When an O atom (bonded to 1 In, 1 Ga and 1 Zn; 3.65 Å from the defect) at an O vacancy holding one H (charge -1; as H on metal; the missing O was bonded to 2 Ga and 1 Zn; nearest metals Ga at 1.4 Å, Zn at 1.9 Å, Ga at 2.3 Å, Ga at 3.0 Å and Zn at 3.4 Å) in amorphous InGaZnO4 is calculated with r2SCAN (remark: not checked against measurements; a learned potential made the glass; it may ionize in a larger cell; metals trap two of the electrons, and in HSE06 such forms are almost never as stable as charge +1; without the cell's charged background, about 0.2 eV higher per unit of positive charge; with the core hole its sign may differ), the initial-state O 1s binding-energy shift (relative to its element's mean in the defect-free film) is -0.30 eV and the initial-state O 1s binding-energy shift (relative to the same atom without the defect) is -0.12 eV.
We ran HSE06 ΔSCF on r2SCAN+rVV10 geometries on a Si atom (in Cl3Si; bonded to 3 Cl, and to Al of the surface) of the adsorbed product of the step Si2Cl6 → SiCl3* + SiCl3* (SiCl3 = trichlorosilyl) on clean AlN(10-10) (θ = 1.08 nm⁻²) (remark: its lab check passed, but had no case like this; the product may have lower forms) and found that its core-level Si 2p3/2 binding energy (from the vacuum level of the adsorbate-free surface, calibrated to one measured line) is 107.32 eV.
When the Zr_Y–O_i center in C-type Y2O3 (most stable configuration of each charge state) is calculated with DD-r2SCAN (remark: not checked against measurements), the relaxation volume (charge -1, Fermi level at the valence band top) is 0.6 Å³, the relaxation volume (charge -1, Fermi level at the conduction band bottom) is -4.1 Å³, the slope of the formation energy with tensile biaxial strain in the (001) plane (charge -1, Fermi level at the valence band top, minimum over orientations) is -9 meV/%, the slope of the formation energy with tensile biaxial strain in the (001) plane (charge -1, Fermi level at the valence band top, maximum over orientations) is -2 meV/%, the slope of the formation energy with tensile strain under uniaxial stress along [110] (charge -1, Fermi level at the valence band top, minimum over orientations) is -26 meV/% and the slope of the formation energy with tensile strain under uniaxial stress along [110] (charge -1, Fermi level at the valence band top, maximum over orientations) is 23 meV/%.
When the reaction O-AlMe2* + H2 → O-AlHMe* + CH4 (co-reactant's ligand exchange; following O-H* + AlMe3 → O-AlMe2* + CH4; the grafted Al is bonded to one O and one OH of the surface) on α-cristobalite SiO2(101) with 4.9 single silanols per nm² (1.63 nm² cell) is calculated with HSE06-D3(BJ)//r2SCAN+rVV10, the calculated gap of the thin slab with its surface states (before the step) is 5.93 eV, the highest occupied level of the slab (before the step, relative to vacuum) is -7.30 eV, the lowest unoccupied level of the slab (before the step, relative to vacuum) is -1.37 eV, the calculated gap of the thin slab with its surface states (at the transition state) is 5.80 eV, the calculated gap of the thin slab with its surface states (after the step, with any gaseous product gone) is 6.16 eV and the highest occupied level of the slab (after the step, with any gaseous product gone, relative to vacuum) is -7.53 eV.
We ran HSE06 on r2SCAN geometries on an O atom (bonded to 3 In; 3.67 Å from the defect) at an O vacancy (charge +2; the missing O was bonded to 3 In and 1 Ga; nearest metals Ga at 2.0 Å, In at 2.3 Å, In at 2.7 Å, In at 2.8 Å and In at 3.1 Å) in non-crystalline In-Ga oxide of metal composition In:Ga = 3:1 (remark: such values missed their lab check; a learned potential made the glass) and found that its quadrupole coupling C_Q of ¹⁷O is 5.81 MHz.
When OH⁻-mediated Ge–Si bond scission in the SiGe model cluster Ge(SiH3)(OH)F-SiH3 in water (explicit solvation by 3 further H2O, 1 mol dm⁻³ etchant, by an associative mechanism) is calculated with PBE0-D3(BJ)/SMD//B3LYP-D4 (remark: this method missed its lab check; ωB97M-V's barriers for Ge and SiGe are far above those from measured etch rates), the Gibbs energy barrier at 25 °C (largest rise from the reactants or any minimum reached first) is 80.5 kJ/mol and the log10 of the Eyring rate per bond in s⁻¹ (25 °C, 1 mol/L of etchant) is -1.3.
When the reaction Si-Si + H2S → Si-SH + H-Si of one molecule with one Si-Si bond in amorphous SiC:H with a hydrogen content of 42 at.% (simulation cell Si40C44H60) (avg. over 3 typical bond sites) is calculated with rev-vdW-DF2 on r2SCAN+rVV10 geometries (remark: barely checked against measurements; the glass is a bond-switching model; probably about 0.2 eV too low, to judge by coupled cluster on molecules; many such bonds gave no path), the transition-state energy (relative to the free gas and the empty glass) is 2.61 eV and the activation barrier (from the molecule's lowest state beside the bond) is 1.69 eV.
We ran r2SCAN+rVV10 on the band of the Si-H stretch of SiH bonded to three Si (2 modes per cell) at the reacting site after the step SiHCl3(g) → SiHCl2* + Cl* (at two bonded surface atoms (bare Ge and bare Ge)) on otherwise H-passivated (110) surface of Si (1.3 nm² per periodic cell) (remark: the product may have lower forms) and found that its mean length of the stretching bonds is 1.488 Å and its Cartesian force constant between the bond's two atoms (along the bond) is 16.4 eV/Å².
We ran HSE06 ΔSCF on r2SCAN+rVV10 geometries on a B atom (in B2H6; bonded to 4 H) of reacted B2H6 (rearranged) on hydroxylated m-HfO2(001) at a bridging OH coverage of 7.6 nm⁻² (θ = 0.95 nm⁻²) (remark: its lab check passed, but had no case like this; other products may be lower) and found that its core-level B 1s binding energy (from the vacuum level of the adsorbate-free surface, calibrated to one measured line) is 193.49 eV.
When a Zn atom (bonded to 5 O; 2.56 Å from the defect) at interstitial H (charge +1; as a hydroxyl; nearest metals Ga at 2.4 Å, Zn at 2.6 Å, Zn at 2.6 Å, Ga at 2.6 Å and Zn at 2.7 Å) in non-crystalline Ga-Zn oxide of metal composition Ga:Zn = 1:1 is calculated with HSE06 on r2SCAN geometries (remark: such values missed their lab check; a learned potential made the glass), the quadrupole coupling C_Q of ⁶⁷Zn is -38.2 MHz.
When an In atom (with a share of the trapped electrons; neighbours O at 2.16, 2.17, 2.24 and 2.31 Å; nearest metal Ga at 2.94 Å; 1.8 Å from the defect) at an O vacancy holding one H (charge -1; as H on metal; the missing O was bonded to 1 In and 2 Ga; nearest metals In at 1.8 Å, Ga at 1.8 Å, Ga at 2.4 Å, Ga at 3.2 Å and Ga at 3.3 Å) in amorphous In-Ga-Zn oxide (In:Ga:Zn = 1:4:1) is calculated with HSE06 on r2SCAN geometries (remark: such values missed their lab check, which had only other elements; a learned potential made the glass; metals trap two of the electrons, and in HSE06 such forms are almost never as stable as charge +1; the sign means little, as η is near 1), the quadrupole coupling C_Q of ¹¹⁵In is -97 MHz and the field-gradient asymmetry η is 0.98.
We ran HSE06 on the B_C–Be_Si center in 4H-SiC (4H polytype, charge 0, spin 1/2, on the hexagonal site of Si and the quasi-cubic site of C, about Cs symmetry, nucleus: Si with 3 C at 1.87 to 1.90 Å and 1 B at 1.93 Å, 1.93 Å from the atom with the most spin) (remark: this charge is never the stable one; probably depends on the cell's size; the isotropic part lacks core polarization) and found that its principal ²⁹Si hyperfine value (smallest in size) is 9.99 MHz, its principal ²⁹Si hyperfine value (middle in size) is 10.1 MHz and its principal ²⁹Si hyperfine value (largest in size) is 11.0 MHz.